DFT results

1. ordered CdSn0.5Ge0.5P2 (space group No. 82), +2.4% isotropic strain within the (100) plane: hybrid DFT (HSE06) calculated band gap 1.20 eV